DFT results

[LDA] bilayer of GaSe-type Ga2SSe (S-Ga-Ga-Se from the bottom) on GaSe sliding from AbbA BaaB to AbbA CbbC stacking, sites labeled bottom to top, uppercase for anions and lowercase for cations, strained to the same lattice parameter (remark: not checked against measurements): peak interlayer shear stress (out of AbbA CbbC stacking) = 321 MPa